Calculated properties

According to r2SCAN, fcc Ir Σ3(111)[1-10] symmetrical tilt grain boundary with Co solute (Γ = 1/0.77 atoms/nm²) (remark: only its sign was checked against measurements) has a Rice-Wang strengthening energy per solute atom (positive = strengthening, negative = embrittling), solute in its most stable site on either fracture surface of -0.18 eV and a solute-induced change in work of separation, with the solute at its most stable site on either fracture surface of -0.04 J/m^2. According to HSE06, a sulfur-for-nitrogen substitution complexed with a titanium-for-aluminum substitution (S_{N}–Ti_{Al}) in wurtzite aluminum nitride in P6_3mc (charge +1, spin 1/2, about Cs symmetry, nucleus: Al with 4 N at 1.86 to 1.91 Å, 3.26 Å from the atom with the most spin, mean of 2 alike) has an aluminum-27 nuclear quadrupole coupling eQV_zz/h of 2.66 MHz, a ηQ of 0.55, a spin density integrated over the atom's Voronoi cell of 0.003 electrons, a s-orbital spin population in the atom's PAW sphere of 0.001 electrons, a p-orbital spin population in the atom's PAW sphere of 0.001 electrons and a Nd↑ − Nd↓ in the atom's PAW sphere of 0.001 electrons.